Computed values

According to r2SCAN, Ca2InN (#63) has a percent change of axes for 1 percent of volume (a) of 0.30, a percent change of axes for 1 percent of volume (b) of 0.47 and a percent change of axes for 1 percent of volume (c) of 0.22.